1. YInTeS [R3m]: r2SCAN+SOC spin splitting ΔEVB 0.00 meV, valence-band spin-splitting coefficient α 0.13 eV Å, magnitude of the conduction-band spin splitting 32 meV
2. Ag1 Cl2 Rb1 [Cmcm, orthorhombic]: r2SCAN+SOC spin splitting ΔEVB 0.00 meV, valence-band spin-splitting coefficient α 0.00 eV Å, magnitude of the conduction-band spin splitting 0.00 meV, linear spin-splitting coefficient of the conduction band 0.00 eV Å
3. KLiI2 [Cmcm]: r2SCAN+SOC spin splitting ΔEVB 0.00 meV, valence-band spin-splitting coefficient α 0.00 eV Å, magnitude of the conduction-band spin splitting 0.00 meV, linear spin-splitting coefficient of the conduction band 0.00 eV Å
4. MgHfO3 [Cmcm]: r2SCAN+SOC spin splitting ΔEVB 0.00 meV, valence-band spin-splitting coefficient α 0.00 eV Å, magnitude of the conduction-band spin splitting 0.00 meV, linear spin-splitting coefficient of the conduction band 0.00 eV Å